DFT results

Crystal, Symmetry, System, Method, Remark, Result
MgTiTa₂O₈, C2, -, HSE, -, unit-cell parameter a 6.570 Å; lattice parameter b 10.50 Å; unit-cell parameter c 4.835 Å
Zr2Zn3, P4/mbm, "(100) surface, 12.9 Å film", GGA-PBEsol, -, E_surf 1.93 J/m2
TiAu₂ (101), I4/mmm, 15.8 Å thick, HISS, -, total magnetic moment per atom 0.43 μB/atom
AuRhO2, P63/mmc, -, r²SCAN, -, unit-cell parameter a 3.096 Å; unit-cell parameter c 12.24 Å
VWSn (101), I4/mmm, 12.5 Å thick, GGA-PBEsol, -, vacuum work function 4.02 eV
Ba₂SiO₂S₂ (010), P2₁/m, 12.1 Å thick, MACE-MPA-0+D3(BJ) (machine-learned potential), -, E_surf 0.66 J/m2
BeAg2SnTe4, I-42m, -, SOGGA, -, N(E) within ~0.2 eV of EF 0.188 states/eV per atom
In5GaAs5Sb, Cm, "S substituting for As (site 1 of 5), 1 in 15", N12, doubtful, ΔE_sub -0.07 eV